DFT results

crystal; symmetry; case; functional; remark; result
Sr6Sn2O; P-3m1; -; MS-PBEl; doubtful: it includes the strain energy of another functional's geometry; ΔEf -0.93 eV/atom
ordered Sn0.1875Ge0.8125; Cm; neutral germanium vacancy defect (Vac_Ge) (site 6 of 13), cell size N_atoms = 48; DFT-r2SCAN; -; density of states N(E) averaged over approximately EF ± 0.4 eV 0.147 states/eV per atom
NaPd3Si2; Imm2; -; DFT-r2SCAN; -; density of states N(E) averaged over approximately EF ± 0.4 eV 0.225 states/eV per atom
TiMo11; Cmmm; -; DFT-PBEsol; without LO-TO splitting; ω_max(Γ) 293 cm^-1